Task: estimate the PBEsol+SOC result for GeLaMn2Si (I4mm) (AFM stacking of FM (001) layers).
Answer: near-Fermi-level density of states (DOS, window half-width ≈ 0.4 eV) 0.671 states/eV per atom, maximum spin magnetic moment on a single atom 1.968 Bohr magnetons, maximum magnitude of the site-projected orbital moment 0.026 Bohr magnetons and energy difference ΔE with respect to the ferromagnetically initialised state -6.11 meV per Mn atom

Task: estimate the WC result for Co4Si (I4/m) (nonmagnetic calculation).
Answer: near-Fermi-level density of states (DOS, window half-width ≈ 0.4 eV) 1.528 states/eV per atom

Q: What does GAM give for C12H8Br2AuN4 (P-1) (remark: doubtful: the average over energy may be far from the value at the Fermi level itself, and can even change the other way)?
A: The near-Fermi-level density of states (DOS, window half-width ≈ 0.4 eV) is 0.104 states/eV per atom.

Task: estimate the GGA-PBEsol result for Cd3Hg3Se5Te (C2/m).
Answer: near-Fermi-level density of states (DOS, window half-width ≈ 0.4 eV) 0.356 states/eV per atom

Task: estimate the r2SCAN+rVV10 result for C10H6Cl2AuI4N2 (P-1) (-2% biaxial strain parallel to (001)).
Answer: near-Fermi-level density of states (DOS, window half-width ≈ 0.4 eV) 0.112 states/eV per atom

Task: estimate the vdW-DF-cx result for PdPtB (Fdd2).
Answer: near-Fermi-level density of states (DOS, window half-width ≈ 0.4 eV) 0.269 states/eV per atom

Q: What does HSE06 hybrid DFT give for HgPbSn2Te4 (P2/m)?
A: The near-Fermi-level density of states (DOS, window half-width ≈ 0.4 eV) is 0.259 states/eV per atom.

Q: What does r2SCAN+rVV10 give for V2MoSe6 (P-1)?
A: The near-Fermi-level density of states (DOS, window half-width ≈ 0.4 eV) is 0.465 states/eV per atom.